hybrid DFT (HSE06) run on Bi2KO6V (space group R3) finished: calculated least direct gap = 2.88 eV
hybrid DFT (HSE06) run on PbHfF6 (space group Fm-3m) finished: calculated least direct gap = 7.08 eV
hybrid DFT (HSE06) run on K2Te3 (space group Immm) finished: calculated least direct gap = 1.31 eV
DFT (r2SCAN) run on KScTe3Zn (space group Cmcm) finished: calculated least direct gap = 1.28 eV
hybrid DFT (HSE06) run on ordered Sn0.5Ge0.5Se (space group Pmc21) finished: calculated least direct gap = 1.49 eV
DFT-PBE run on HLuO2 (space group P21/m) finished: calculated least direct gap = 3.79 eV
DFT (r2SCAN) run on F6HRbSi (space group P1) finished: calculated least direct gap = 8.06 eV
hybrid DFT (HSE06) run on MoO4Tl2 (space group P-1) finished: calculated least direct gap = 4.29 eV, calculated band gap with spin-orbit coupling = 3.98 eV